Calculated properties

NaHgTe (C2/m, #12) | PET-MAD-S 1.6 (machine-learned potential) (remark: doubtful: it relaxed to a cell whose proportions differ from the given one's by over 8%; without LO-TO splitting) | maximum zone-center phonon frequency (no LO-TO splitting): 199 cm^-1
SrCa2YTe4 (P2/m, #10) | BEEF-vdW | mean atomic volume: 33.5 A^3/atom
HfMoN2 (P-6m2, #187), at 12 GPa | DFT-r2SCAN | dilatation ΔV/V: -3.756 %
Ti4CrN4 (I4/m), +2.4% biaxial strain in the (001) plane | DFT-HSE06 | density of electronic states g(E) within roughly 0.2 eV on either side of the Fermi level: 0.315 states/eV per atom | spin polarisation in the vicinity of the Fermi level: 6.38 % | maximum site-projected spin moment: 2.851 μB | strain-induced change in total energy: 14.92 meV per atom | average in-plane normal stress (+ tensile, − compressive): 9.358 GPa
Y4InGaN2 (P-6m2, #187) | DFT-PBEsol | density of electronic states g(E) within roughly 0.2 eV on either side of the Fermi level: 0.604 states/eV per atom | shear modulus (VRH average): 52.64 GPa | VRH Young's modulus: 132.8 GPa | elastic constant C11: 163.9 GPa | elastic constant C12: 58.76 GPa | elastic constant C13: 55.83 GPa
Ta2MoO8 (Cmm2), +2.4% biaxial strain in the (100) plane | MS2 | harmonic mean of the directional hole effective masses: 2.551 mₑ | strain-induced change in total energy: 15.71 meV per atom | average in-plane normal stress (+ tensile, − compressive): 7.465 GPa
B2 PbS, at 6 GPa | DFT-PBEsol (remark: doubtful) | density of electronic states g(E) within roughly 0.2 eV on either side of the Fermi level: 0.394 states/eV per atom
Ta2Ag9Ni (P4/mmm, #123) | DFT (LDA) (remark: doubtful: a missing or small moment may come from starting with too little spin, or none) | maximum site-projected spin moment: 0.001 μB